Simulation summary

## tetragonal Au$_5$La$_4$Ca in P4/mmm
optB88-vdW results
remark: doubtful: it includes the strain energy of another functional's geometry
formation energy per atom: -0.83 eV/atom

## monoclinic AgCu$_3$Pd$_6$Sb$_2$ in Cm
PBEsol results
formation energy per atom: -0.24 eV/atom

## TiIr2In in P4/mmm
MACE-MPA-0 (machine-learned potential) results
formation energy per atom: -0.55 eV/atom

## tetragonal WTa$_3$HfC$_5$ in I4mm
HSE06 results
remark: doubtful: it includes the strain energy of another functional's geometry
formation energy per atom: -0.60 eV/atom

## monoclinic V$_6$BC$_3$ in C2/m
MACE-MPA-0 (machine-learned potential) results
formation energy per atom: -0.46 eV/atom

## hexagonal CoTiSi in P-62m
SCAN results
remark: doubtful: it includes the strain energy of another functional's geometry
formation energy per atom: -0.77 eV/atom

## Sr2Sb2O7 in Cmc21
LAK results
remark: doubtful: it includes the strain energy of another functional's geometry
formation energy per atom: -2.34 eV/atom

## orthorhombic CuAu$_3$ in Pmmn
PBEsol results
formation energy per atom: -0.01 eV/atom
expt.: CuAu3 (phase not stated): formation enthalpy = -16.1 kJ/mol (298 K)